First-principles data

crystal	symmetry	theory	remark	density of states within about 0.4 eV of the Fermi energy [states/eV per atom]
palladium silicide Pd2Si	Fm-3m	PBEsol	doubtful: the average over energy may be far from the value at the Fermi level itself, and can even change the other way	0.442